Relaxed structures from a DFT study of a Si dangling bond (backed by two O and one Si) near the interface of SiO2 on Si(111)

They can include metastable forms and reference structures, such as a clean host or a free molecule. Learned potentials proposed many of the starting structures, and made any amorphous part.

A reaction's end (H7O85Si182, charge -1), relaxed in r2SCAN:
274
Lattice="11.5491 0 0 0 13.3358 0 -0.2515 0.7446 30.4363" pbc="T T T"
Si 9.547 3.638 0.547
Si 7.613 0.209 0.651
Si 11.433 0.284 0.678
Si 1.956 3.453 0.719
Si 0.033 6.905 0.723
Si 3.757 6.941 0.726
Si 1.85 10.277 0.707
Si 5.604 10.341 0.689
Si 9.584 10.263 0.672
Si 3.779 0.391 0.764
Si 5.672 3.601 0.799
Si 7.619 6.86 0.835
Si 7.585 9.171 1.344
Si 7.648 2.472 1.38
Si 11.457 2.51 1.423
Si 1.845 12.522 1.419
Si 1.899 5.719 1.47
Si 9.611 5.814 1.477
Si 11.49 9.139 1.482
Si 3.749 9.157 1.515
Si 5.671 12.53 1.502
Si 9.54 12.474 1.476
Si 5.66 5.819 1.564
Si 3.817 2.501 1.736
Si 7.61 9.156 3.746
Si 7.642 2.472 3.774
Si 11.467 2.49 3.804
Si 1.87 5.769 3.837
Si 9.582 5.802 3.832
Si 11.473 9.138 3.832
Si 1.841 12.493 3.798
Si 9.543 12.476 3.829
Si 5.68 5.817 3.897
Si 3.768 9.148 3.858
Si 5.684 12.497 3.855
Si 3.787 2.483 4.027
Si 1.818 1.357 4.648
Si 9.549 1.367 4.604
Si 7.636 4.695 4.593
Si 11.484 4.69 4.638
Si 1.844 8.009 4.606
Si 9.528 8.04 4.589
Si 5.705 8.053 4.624
Si 3.753 11.378 4.626
Si 7.612 11.36 4.598
Si 11.472 11.367 4.607
Si 5.738 1.366 4.667
Si 3.774 4.714 4.718
Si 1.825 1.348 7.006
Si 5.721 1.355 7.012
Si 9.545 1.36 6.968
Si 3.774 4.703 7.045
Si 7.633 4.699 6.955
Si 11.478 4.692 6.987
Si 1.846 8.015 6.961
Si 5.705 8.042 6.981
Si 9.537 8.033 6.961
Si 3.761 11.363 6.986
Si 7.621 11.352 6.962
Si 11.465 11.359 6.968
Si 3.771 0.248 7.776
Si 7.633 0.23 7.771
Si 11.447 0.234 7.786
Si 1.839 3.575 7.783
Si 5.719 3.588 7.768
Si 9.544 3.583 7.752
Si 3.774 6.932 7.776
Si 7.619 6.919 7.769
Si 11.465 6.921 7.754
Si 1.83 10.235 7.753
Si 9.54 10.249 7.77
Si 5.694 10.259 7.772
Si 1.842 3.574 10.129
Si 5.724 3.586 10.113
Si 9.543 3.585 10.102
Si -0.073 6.917 10.114
Si 3.774 6.917 10.123
Si 7.618 6.92 10.136
Si 1.823 10.219 10.11
Si 5.696 10.249 10.131
Si 9.535 10.245 10.14
Si 3.77 13.574 10.14
Si 7.622 13.56 10.123
Si 11.441 13.563 10.145
Si 7.637 2.447 10.89
Si 3.791 2.484 10.873
Si 11.449 2.465 10.89
Si 1.85 5.798 10.908
Si 5.688 5.8 10.92
Si 9.553 5.81 10.891
Si 3.762 9.136 10.894
Si 7.614 9.141 10.944
Si 11.444 9.123 10.945
Si 1.828 12.437 10.883
Si 5.697 12.462 10.938
Si 9.515 12.458 10.967
Si 7.65 2.441 13.239
Si -0.095 2.467 13.234
Si 3.806 2.506 13.211
Si 9.57 5.81 13.24
Si 3.763 9.119 13.236
Si 1.82 12.414 13.228
Si 1.871 5.794 13.265
Si 5.679 5.796 13.279
Si 7.599 9.128 13.316
Si 11.433 9.104 13.321
Si 5.694 12.457 13.307
Si 9.488 12.461 13.343
Si 1.872 1.341 13.83
Si 7.646 4.675 13.938
Si 5.701 1.375 14.018
Si -0.063 4.685 14.031
Si 1.85 8.015 14.047
Si 3.753 11.326 14.033
Si 9.559 1.364 14.123
Si 3.769 4.685 14.14
Si 5.665 8.016 14.068
Si 9.493 7.991 14.144
Si 11.415 11.344 14.069
Si 7.576 11.325 14.203
Si 1.9 1.314 16.111
Si 7.666 4.648 16.251
Si 5.694 1.389 16.362
Si -0.029 4.697 16.383
Si 5.508 7.944 16.406
Si 1.867 7.976 16.389
Si 3.721 11.307 16.381
Si 11.358 11.329 16.429
Si 9.587 1.391 16.519
Si 3.748 4.716 16.545
Si 9.433 7.903 16.539
Si 7.522 11.299 16.629
Si 3.771 13.554 17.015
Si 1.821 3.427 17.116
Si 5.757 3.627 17.126
Si 1.743 10.213 17.071
Si 0.05 13.59 17.064
Si 9.595 3.672 17.233
Si 7.385 6.782 17.165
Si -0.069 6.915 17.181
Si 7.588 13.619 17.167
Si 5.532 10.123 17.312
Si 9.473 10.127 17.306
Si 3.597 6.878 17.617
H 2.551 6.264 18.543
H 3.721 13.603 18.495
O 0.548 13.774 18.644
O 1.553 2.978 18.707
O 6.071 3.862 18.746
O 1.615 10.249 18.707
O 7.412 0.533 18.796
O 7.009 6.403 18.751
O 9.711 3.912 18.876
O 4.42 7.513 18.977
O 9.564 9.925 18.963
O 5.249 9.99 18.963
Si 1.204 1.63 19.528
Si 0.075 6.802 19.527
Si 6.546 5.126 19.653
Si 4.589 8.813 19.907
H 0.979 5.752 20.034
O 10.101 6.327 20.015
O 0.569 8.257 20.14
Si 1.598 9.525 20.14
O 7.983 11.666 20.06
Si 8.03 13.272 20.145
Si 9.471 4.83 20.204
O 2.535 1.091 20.277
O 9.544 13.785 20.338
Si 8.92 10.386 20.369
O 7.88 4.779 20.509
O 3.129 9.178 20.518
O 0.126 1.933 20.692
O 5.301 5.36 20.68
O 8.024 9.257 21.095
O 5.535 8.611 21.23
O 1.116 10.643 21.204
Si 10.647 0.915 21.413
O 10.057 10.777 21.43
O 7.207 13.768 21.412
O 4.782 1.417 21.531
O 10.174 4.212 21.512
Si 3.182 1.486 21.69
O -0.116 12.937 21.93
Si -0.097 11.321 22
O 2.737 2.986 22.126
Si 6.753 9.234 22.097
Si 5.194 5.555 22.276
Si 6.052 0.92 22.381
O 10.014 1.809 22.619
O 1.39 6.896 22.605
O 6.396 10.725 22.624
O 6.639 6.165 22.661
O 3.944 6.489 22.75
Si 10.443 3.37 22.846
O 2.679 13.803 22.858
H 0.614 7.318 22.976
O 5.117 4.169 23.114
O 0.433 3.421 23.248
O 6.649 2.085 23.314
O 5.594 13.069 23.355
Si 2.001 3.418 23.509
O 7.118 8.47 23.503
O 0.033 10.879 23.54
Si 2.56 6.389 23.602
Si 6.077 11.644 23.903
Si 7.03 6.937 24.009
Si 6.016 3.307 24.133
O 9.699 4.041 24.105
O 2.437 4.85 24.05
Si 2.293 0.747 24.413
O 8.431 6.361 24.622
O 2.38 2.339 24.657
O 0.768 13.651 24.677
O 7.233 4.093 24.819
O 4.856 11.098 24.806
H 9.88 13.09 24.839
Si 0.745 10.614 24.95
O 2.329 10.903 24.936
O 7.37 11.81 24.875
Si 8.659 4.796 25.05
O 5.8 6.641 25.048
O 2.41 7.181 25.021
O 0.602 9.052 25.291
O 5.069 2.816 25.35
O 3.315 13.281 25.376
Si 3.569 11.694 25.58
Si 11.12 13.087 25.61
O 0.042 11.583 26.039
Si 1.497 7.972 26.09
Si 7.57 12.023 26.465
O 9.118 4.687 26.601
Si 5.734 6.273 26.628
O 7.555 13.591 26.841
O 10.921 0.659 26.923
Si 5.087 3.242 26.91
O 8.97 11.334 26.905
O 5.773 4.708 27.016
O 0.372 7.156 26.953
O 7.056 7.008 27.156
O 2.493 8.635 27.186
O 3.781 11.46 27.172
O 4.374 6.82 27.275
O 6.392 11.306 27.281
O 3.617 3.295 27.553
O 5.909 2.137 27.744
O 8.47 2.471 27.826
O 10.937 3.17 27.805
O 10.652 9.394 27.791
O 1.551 1.755 27.914
Si 9.43 3.752 27.886
Si 7.311 1.383 27.969
Si -0.051 1.666 28.03
Si 3.782 8.114 28.016
O 4.929 9.247 28.016
Si 5.039 10.857 27.998
O 9.49 7.069 28.075
Si 10.929 7.805 28.065
Si 9.325 10.287 28.082
O 8.082 9.248 28.212
Si 7.988 7.635 28.277
Si 2.683 2.621 28.674
O 9.24 4.487 29.323
O 7.331 0.737 29.447
O 11.06 1.077 29.47
O 0.029 7.622 29.526
O 3.387 7.718 29.519
O 9.471 11.108 29.462
O 5.068 11.369 29.52
O 3.515 1.569 29.597
O 1.988 3.806 29.559
O 7.296 7.239 29.665
H 1.615 10.969 29.65
H 5.255 4.362 29.754

A reaction's end (H7O85Si182, charge -1), relaxed in HSE06:
274
Lattice="11.5491 0 0 0 13.3358 0 -0.2515 0.7446 30.4363" pbc="T T T"
Si 9.554 3.631 0.554
Si 7.612 0.216 0.67
Si 11.441 0.283 0.696
Si 1.962 3.455 0.742
Si 0.033 6.907 0.734
Si 3.761 6.94 0.733
Si 1.85 10.281 0.733
Si 5.601 10.341 0.699
Si 9.584 10.261 0.688
Si 3.781 0.395 0.789
Si 5.678 3.602 0.829
Si 7.624 6.863 0.854
Si 7.655 2.475 1.405
Si 11.463 2.509 1.44
Si 7.585 9.174 1.363
Si 1.849 12.524 1.445
Si 1.901 5.723 1.479
Si 9.615 5.809 1.487
Si 11.491 9.14 1.5
Si 3.75 9.156 1.527
Si 5.672 12.529 1.514
Si 9.542 12.476 1.483
Si 5.664 5.822 1.579
Si 3.822 2.504 1.759
Si 7.646 2.473 3.791
Si 11.469 2.49 3.817
Si 1.871 5.771 3.844
Si 9.585 5.8 3.84
Si 11.474 9.138 3.846
Si 7.611 9.157 3.76
Si 1.843 12.494 3.817
Si 9.545 12.477 3.836
Si 5.682 5.819 3.909
Si 3.77 9.147 3.869
Si 5.686 12.496 3.865
Si 3.788 2.484 4.046
Si 9.552 1.366 4.615
Si 7.638 4.697 4.601
Si 11.487 4.691 4.646
Si 1.845 8.009 4.614
Si 9.529 8.038 4.596
Si 5.707 8.054 4.635
Si 3.756 11.377 4.636
Si 7.615 11.361 4.607
Si 11.472 11.368 4.616
Si 1.819 1.359 4.661
Si 5.741 1.365 4.676
Si 3.775 4.717 4.726
Si 1.825 1.348 7.014
Si 5.722 1.355 7.018
Si 9.547 1.36 6.975
Si 7.634 4.7 6.959
Si 11.479 4.693 6.992
Si 1.847 8.015 6.966
Si 5.706 8.043 6.989
Si 9.536 8.032 6.965
Si 3.762 11.363 6.992
Si 7.622 11.353 6.966
Si 11.464 11.36 6.974
Si 3.774 4.705 7.051
Si 3.772 0.248 7.779
Si 7.635 0.23 7.774
Si 11.448 0.234 7.79
Si 1.841 3.576 7.786
Si 5.72 3.588 7.767
Si 9.545 3.585 7.753
Si 3.775 6.933 7.779
Si 7.62 6.919 7.772
Si 11.466 6.922 7.756
Si 1.83 10.235 7.755
Si 9.54 10.249 7.771
Si 5.695 10.261 7.775
Si 1.842 3.575 10.128
Si 5.724 3.586 10.11
Si 9.542 3.587 10.1
Si -0.073 6.918 10.112
Si 3.774 6.917 10.122
Si 7.617 6.92 10.135
Si 1.822 10.22 10.108
Si 5.696 10.25 10.13
Si 9.535 10.245 10.137
Si 3.77 13.575 10.139
Si 7.622 13.561 10.122
Si 11.441 13.563 10.145
Si 7.636 2.448 10.885
Si 3.792 2.485 10.868
Si 11.449 2.466 10.883
Si 1.85 5.798 10.902
Si 5.688 5.8 10.915
Si 9.553 5.811 10.888
Si 3.761 9.137 10.887
Si 7.614 9.14 10.939
Si 11.443 9.124 10.941
Si 1.828 12.437 10.879
Si 5.697 12.463 10.933
Si 9.515 12.458 10.962
Si 7.649 2.442 13.231
Si -0.096 2.468 13.224
Si 3.807 2.507 13.204
Si 9.569 5.811 13.236
Si 3.763 9.12 13.225
Si 1.818 12.414 13.221
Si 1.869 5.794 13.256
Si 5.677 5.796 13.271
Si 7.599 9.127 13.307
Si 11.43 9.105 13.313
Si 5.692 12.46 13.298
Si 9.487 12.462 13.333
Si 1.872 1.343 13.814
Si 7.644 4.676 13.928
Si 5.702 1.376 14.012
Si -0.063 4.686 14.02
Si 1.848 8.015 14.03
Si 3.753 11.327 14.021
Si 9.559 1.365 14.109
Si 3.766 4.686 14.13
Si 5.663 8.017 14.056
Si 9.492 7.992 14.138
Si 11.413 11.345 14.059
Si 7.574 11.325 14.185
Si 1.901 1.315 16.094
Si 7.663 4.649 16.239
Si 5.695 1.392 16.356
Si -0.028 4.696 16.369
Si 5.502 7.942 16.391
Si 1.866 7.977 16.367
Si 3.719 11.308 16.365
Si 11.354 11.33 16.416
Si 9.587 1.392 16.5
Si 3.744 4.721 16.531
Si 9.433 7.905 16.531
Si 7.516 11.299 16.6
Si 0.052 13.593 17.043
Si 3.771 13.555 16.996
Si 1.822 3.424 17.102
Si 5.753 3.633 17.116
Si 7.382 6.783 17.148
Si 1.741 10.212 17.051
Si 7.591 13.615 17.149
Si 9.594 3.673 17.214
Si -0.065 6.915 17.165
Si 5.53 10.121 17.291
Si 9.464 10.133 17.292
Si 3.593 6.885 17.598
H 2.545 6.274 18.522
H 3.712 13.603 18.475
O 0.55 13.777 18.619
O 1.556 2.971 18.69
O 6.059 3.876 18.734
O 7.002 6.405 18.731
O 1.619 10.24 18.684
O 7.427 0.512 18.777
O 9.708 3.913 18.853
O 5.259 9.991 18.94
O 9.537 9.951 18.947
O 4.412 7.527 18.955
Si 1.21 1.623 19.509
Si 0.097 6.796 19.51
Si 6.546 5.133 19.639
Si 4.596 8.821 19.887
H 1.01 5.753 20.01
O 10.13 6.31 20.003
O 0.591 8.25 20.12
Si 1.608 9.524 20.119
O 7.981 11.676 20.1
Si 8.03 13.281 20.142
Si 9.477 4.825 20.184
O 2.541 1.089 20.259
O 9.543 13.79 20.333
Si 8.916 10.389 20.368
O 7.887 4.792 20.48
O 3.141 9.195 20.499
O 0.136 1.912 20.679
O 5.314 5.363 20.683
O 8.025 9.255 21.087
O 5.541 8.617 21.211
O 1.119 10.642 21.177
Si 10.653 0.904 21.403
O 10.068 10.748 21.419
O 7.202 13.815 21.388
O 4.771 1.409 21.538
O 10.157 4.19 21.493
Si 3.174 1.477 21.68
O -0.127 12.917 21.917
Si -0.091 11.304 21.984
O 2.727 2.974 22.117
Si 6.759 9.218 22.091
Si 5.203 5.54 22.28
Si 6.046 0.914 22.377
O 10.032 1.797 22.613
O 1.41 6.889 22.602
O 6.402 10.693 22.649
O 6.647 6.138 22.672
Si 10.439 3.363 22.831
O 3.958 6.473 22.768
O 2.663 13.797 22.844
H 0.636 7.313 22.969
O 5.127 4.151 23.107
O 0.428 3.441 23.229
O 6.625 2.058 23.343
O 5.607 13.038 23.324
Si 1.992 3.411 23.496
O 7.138 8.44 23.484
O 0.056 10.856 23.52
Si 2.567 6.374 23.606
Si 6.08 11.629 23.909
O 2.438 4.835 24.042
Si 7.045 6.918 24.01
Si 6.01 3.298 24.145
O 9.692 4.022 24.091
Si 2.283 0.737 24.398
O 2.357 2.327 24.64
O 8.439 6.337 24.627
O 0.766 13.63 24.674
O 7.236 4.074 24.824
O 4.852 11.1 24.81
Si 0.748 10.601 24.939
O 7.361 11.811 24.893
H 9.873 13.115 24.869
Si 8.664 4.772 25.05
O 2.396 7.156 25.027
O 2.328 10.899 24.951
O 5.821 6.646 25.059
O 0.609 9.04 25.285
O 5.054 2.838 25.365
O 3.313 13.279 25.356
Si 3.566 11.698 25.582
Si 11.125 13.077 25.619
O 0.025 11.562 26.018
Si 1.489 7.956 26.092
Si 7.558 12.016 26.483
O 9.132 4.657 26.597
Si 5.741 6.281 26.636
Si 5.089 3.257 26.923
O 8.957 11.333 26.926
O 7.538 13.578 26.87
O 10.969 13.967 26.948
O 5.775 4.719 27.026
O 0.358 7.157 26.96
O 7.055 7.012 27.178
O 2.481 8.611 27.193
O 3.781 11.481 27.175
O 4.38 6.828 27.274
O 6.383 11.294 27.291
O 3.63 3.309 27.587
O 5.919 2.151 27.743
O 8.481 2.452 27.826
O 10.944 3.148 27.806
O 10.643 9.392 27.799
O 1.57 1.767 27.937
Si 9.441 3.731 27.889
Si 7.308 1.385 27.983
Si -0.027 1.655 28.047
Si 3.775 8.109 28.021
O 4.901 9.257 28.017
Si 5.026 10.862 28.006
O 9.487 7.068 28.087
Si 10.922 7.806 28.075
Si 9.32 10.284 28.096
O 8.081 9.245 28.225
Si 7.989 7.636 28.294
Si 2.695 2.632 28.702
O 9.252 4.456 29.33
O 7.321 0.764 29.468
O 11.089 1.076 29.49
O 0.016 7.63 29.537
O 3.399 7.712 29.528
O 9.47 11.091 29.481
O 5.065 11.36 29.531
O 3.517 1.578 29.627
O 1.997 3.814 29.585
O 7.308 7.247 29.686
H 1.611 10.982 29.678
H 5.268 4.358 29.786

A reaction's end (H7O85Si182, charge -1), relaxed in HSE06:
274
Lattice="11.5491 0 0 0 13.3358 0 -0.2515 0.7446 30.4363" pbc="T T T"
Si 9.542 3.624 0.559
Si 7.598 0.214 0.654
Si 11.436 0.288 0.697
Si 1.954 3.46 0.746
Si 0.025 6.908 0.738
Si 3.75 6.939 0.74
Si 1.844 10.286 0.733
Si 5.595 10.341 0.692
Si 9.58 10.266 0.676
Si 3.774 0.401 0.791
Si 5.671 3.608 0.832
Si 7.616 6.862 0.861
Si 7.643 2.472 1.403
Si 11.456 2.513 1.445
Si 7.581 9.178 1.356
Si 1.843 12.53 1.445
Si 1.891 5.726 1.489
Si 9.608 5.808 1.489
Si 11.484 9.144 1.497
Si 3.743 9.16 1.524
Si 5.664 12.53 1.511
Si 9.533 12.481 1.472
Si 5.655 5.826 1.587
Si 3.815 2.51 1.762
Si 7.639 2.481 3.79
Si 11.464 2.502 3.821
Si 9.58 5.808 3.843
Si 11.468 9.149 3.845
Si 7.608 9.168 3.756
Si 1.838 12.509 3.815
Si 9.538 12.489 3.827
Si 1.865 5.783 3.852
Si 5.676 5.831 3.916
Si 3.765 9.161 3.867
Si 5.681 12.506 3.862
Si 3.783 2.497 4.05
Si 9.547 1.376 4.613
Si 7.633 4.705 4.602
Si 1.841 8.023 4.615
Si 9.524 8.048 4.597
Si 5.702 8.068 4.635
Si 3.749 11.393 4.633
Si 7.611 11.373 4.604
Si 11.466 11.382 4.608
Si 1.815 1.372 4.665
Si 5.735 1.375 4.677
Si 3.77 4.729 4.732
Si 11.482 4.702 4.653
Si 1.823 1.369 7.019
Si 5.719 1.371 7.019
Si 9.545 1.377 6.974
Si 7.631 4.715 6.961
Si 11.478 4.711 7
Si 1.845 8.035 6.968
Si 9.534 8.048 6.967
Si 5.703 8.064 6.989
Si 3.756 11.389 6.988
Si 7.62 11.372 6.964
Si 11.461 11.38 6.965
Si 3.772 4.723 7.056
Si 1.826 10.258 7.749
Si 7.634 0.249 7.774
Si 3.769 0.273 7.787
Si 11.446 0.253 7.788
Si 1.84 3.597 7.796
Si 5.716 3.603 7.768
Si 9.543 3.601 7.755
Si 7.615 6.935 7.772
Si 11.466 6.941 7.76
Si 3.773 6.953 7.781
Si 5.687 10.286 7.764
Si 9.542 10.268 7.764
Si 7.626 0.249 10.123
Si 11.445 0.253 10.144
Si 1.845 3.602 10.14
Si 5.725 3.604 10.111
Si 9.544 3.609 10.102
Si -0.069 6.942 10.119
Si 3.774 6.941 10.125
Si 7.615 6.941 10.135
Si 1.82 10.25 10.101
Si 5.689 10.282 10.115
Si 9.546 10.271 10.128
Si 3.77 0.274 10.152
Si 3.794 2.521 10.896
Si 7.64 2.471 10.888
Si 11.452 2.489 10.887
Si 1.855 5.825 10.919
Si 5.685 5.814 10.916
Si 9.555 5.835 10.886
Si 11.452 9.149 10.945
Si 3.757 9.168 10.875
Si 7.613 9.177 10.898
Si 1.831 12.465 10.883
Si 5.698 12.492 10.933
Si 9.522 12.481 10.961
Si -0.091 2.496 13.228
Si 3.809 2.549 13.244
Si 7.656 2.468 13.234
Si 9.58 5.841 13.229
Si 3.749 9.16 13.213
Si 1.823 12.447 13.227
Si 1.87 5.823 13.28
Si 5.679 5.802 13.275
Si -0.107 9.129 13.319
Si 7.624 9.174 13.25
Si 5.699 12.495 13.298
Si 9.5 12.488 13.332
Si 1.874 1.373 13.836
Si 7.66 4.703 13.929
Si 5.684 8.055 13.941
Si 5.711 1.411 14.028
Si -0.062 4.71 14.032
Si 3.762 11.362 14.02
Si 9.567 1.389 14.11
Si 1.86 8.039 14.064
Si 9.489 8.027 14.109
Si 11.425 11.368 14.063
Si 3.761 4.733 14.196
Si 7.581 11.356 14.17
Si 1.917 1.363 16.119
Si 7.695 4.671 16.24
Si 5.668 8.041 16.257
Si 5.714 1.429 16.374
Si -0.027 4.763 16.371
Si 1.844 8.028 16.408
Si 3.727 11.349 16.367
Si 11.369 11.359 16.419
Si 9.605 1.42 16.5
Si 9.48 7.952 16.479
Si 3.756 4.742 16.643
Si 7.541 11.337 16.586
Si 3.789 13.595 17.011
Si 1.783 3.47 17.146
Si 7.455 6.816 17.121
Si 1.759 10.267 17.094
Si 0.063 13.617 17.053
Si 5.8 3.669 17.157
Si 9.626 3.695 17.227
Si -0.071 6.955 17.215
Si 7.611 13.646 17.159
Si 3.823 7.061 17.311
Si 5.553 10.16 17.259
Si 9.475 10.159 17.279
H 3.735 13.627 18.49
O 0.524 13.755 18.642
O 1.472 2.946 18.693
O 6.95 6.501 18.684
O 1.667 10.313 18.723
O 7.448 0.508 18.789
O 6.162 3.917 18.759
O 9.736 3.901 18.863
O 4.167 7.467 18.897
O 5.271 9.868 18.879
O 9.521 9.96 18.927
Si 1.18 1.602 19.533
Si 6.618 5.214 19.633
Si 0.404 6.679 19.58
H 3.345 4.588 19.834
H 2.695 4.958 19.808
Si 4.558 8.746 19.843
O 10.357 6.25 20.056
O 0.628 8.285 20.113
Si 1.628 9.547 20.142
O 7.984 11.67 20.119
Si 9.581 4.843 20.192
Si 8.033 13.274 20.163
O 2.536 1.087 20.252
O 7.982 4.952 20.441
Si 8.916 10.372 20.36
O 9.537 13.791 20.376
O 3.172 9.221 20.514
O 0.138 1.877 20.73
O 5.387 5.428 20.675
O 5.552 8.505 21.128
O 8.008 9.24 21.061
O 1.153 10.657 21.22
O 10.083 10.704 21.403
O 7.185 13.807 21.395
Si 10.648 0.879 21.456
O 4.755 1.381 21.547
O 10.126 4.112 21.515
Si 3.157 1.452 21.686
Si 6.73 9.159 22.045
Si -0.096 11.271 22.004
O -0.151 12.883 21.958
O 2.713 2.942 22.138
Si 5.23 5.526 22.274
Si 6.023 0.874 22.39
O 1.437 6.814 22.582
O 6.322 10.62 22.613
O 10.051 1.763 22.683
O 6.675 6.085 22.705
O 3.983 6.447 22.78
O 2.641 13.763 22.839
Si 10.441 3.339 22.869
H 0.626 7.195 22.915
O 5.143 4.105 23.044
O 0.429 3.458 23.262
O 5.581 12.973 23.299
O 6.592 1.996 23.386
Si 1.993 3.387 23.52
O 7.122 8.407 23.45
O 0.014 10.811 23.54
Si 2.584 6.333 23.61
Si 6.044 11.562 23.885
Si 7.048 6.901 24.024
Si 5.995 3.28 24.131
O 9.692 4.009 24.123
O 2.483 4.798 24.068
Si 2.269 0.699 24.397
O 2.34 2.286 24.653
O 8.436 6.329 24.657
O 0.756 13.586 24.678
O 7.224 4.058 24.804
O 4.824 11.046 24.803
O 7.331 11.751 24.866
H 9.859 13.093 24.891
O 2.383 7.129 25.022
Si 0.721 10.566 24.952
O 2.301 10.868 24.952
Si 8.648 4.756 25.062
O 5.817 6.644 25.07
O 0.589 9.007 25.299
O 3.307 13.24 25.345
O 5.015 2.875 25.351
Si 3.547 11.658 25.577
Si 11.116 13.049 25.632
O 0.008 11.532 26.034
Si 1.478 7.923 26.093
Si 7.536 11.975 26.456
O 9.091 4.638 26.615
Si 5.74 6.275 26.646
Si 5.084 3.261 26.916
O 8.936 11.298 26.908
O 7.517 13.539 26.85
O 5.793 4.713 27.034
O 0.35 7.128 26.97
O 10.978 13.948 26.957
O 7.046 7.02 27.186
O 2.472 8.582 27.191
O 3.762 11.449 27.171
O 4.373 6.805 27.286
O 6.363 11.256 27.271
O 3.635 3.322 27.599
O 5.915 2.131 27.702
O 8.482 2.408 27.821
O 10.932 3.139 27.797
O 10.632 9.373 27.797
O 1.57 1.778 27.935
Si 9.422 3.702 27.892
Si 7.295 1.353 27.96
Si -0.026 1.652 28.045
Si 3.761 8.085 28.029
O 4.885 9.235 28.035
Si 5.012 10.839 28.004
O 9.478 7.051 28.102
Si 10.915 7.789 28.079
Si 9.313 10.271 28.094
Si 7.983 7.626 28.31
O 8.076 9.235 28.256
Si 2.691 2.642 28.705
O 9.233 4.425 29.335
O 7.29 0.747 29.454
O 11.093 1.082 29.492
O 0.011 7.624 29.543
O 3.38 7.692 29.535
O 9.473 11.097 29.468
O 5.063 11.357 29.522
O 3.513 1.587 29.63
O 1.99 3.821 29.589
O 7.297 7.228 29.697
H 1.605 10.992 29.678
H 5.259 4.369 29.789
